[DFT (r2SCAN)] Sn-for-Nb substitution in amorphous NbN, avg. over sites (remark: not checked against measurements; a learned potential made the glass; some hops differ from the host atom's; sites were chosen for an easy hop of the host's atom): E_b(solute–V_Nb), neighbouring pair, positive for attraction = 0.38 eV, activation energy of the vacancy hop relative to that of Nb itself (difference in barriers minus vacancy binding) = -1.31 eV
[PBE0-D3(BJ)//ωB97X-D3(BJ)] gas-phase proton-transfer reaction Ir(OH)₂F₄ + H₂O → Ir(OH)₃F₃ + HF (remark: the same calculation in ωB97M-V missed its lab check on transition metals' reaction enthalpies; strong spin-orbit coupling is left out): H(products) − H(reactants) at 298 K = -24.4 kJ/mol